orthorhombic NbW$_3$ (Immm) / SevenNet-0 (machine-learned potential) / lowest zone-center optical phonon frequency (negative if imaginary): 79.26 cm⁻¹
cubic Si$_4$GeC$_3$ (P$\bar{4}$3m), +1.6% isotropic strain within the (001) plane / PET-MAD-S 1.6 (machine-learned potential) / lowest zone-center optical phonon frequency (negative if imaginary): 227.0 cm⁻¹
tetragonal ZrPtPd$_2$ (P4/mmm) / PBEsol / lowest zone-center optical phonon frequency (negative if imaginary): 132.0 cm⁻¹ / ρ$_{ph}$(300 K) in the ab plane: 11.80 micro-ohm cm / phonon resistivity ρ$_{ph}$ parallel to c at T = 300 K: 12.81 micro-ohm cm / electron-phonon coupling constant λ: 0.081 / average distance an electron travels between collisions at 300 K: 63.05 nm
Hg4Se3Te (Cm) / r²SCAN / lowest zone-center optical phonon frequency (negative if imaginary): 13.47 cm⁻¹
trigonal Pb$_2$GeSSe$_5$ (P3m1) / rVV10 / lowest zone-center optical phonon frequency (negative if imaginary): -103.3 cm⁻¹
tetragonal PdIn$_2$ (I4/mcm), biaxially strained by +1.6% in the (100) plane, cell otherwise fixed / MACE-MPA-0 (machine-learned potential) / lowest zone-center optical phonon frequency (negative if imaginary): 62.20 cm⁻¹
Hf5Ru3 (P4/mmm) / PBEsol / lowest zone-center optical phonon frequency (negative if imaginary): 52.09 cm⁻¹
cubic TaCo$_2$Al (Fm$\bar{3}$m), -2.25% uniaxial deformation along [110], cell otherwise fixed / HSE06 / lowest zone-center optical phonon frequency (negative if imaginary): 199.6 cm⁻¹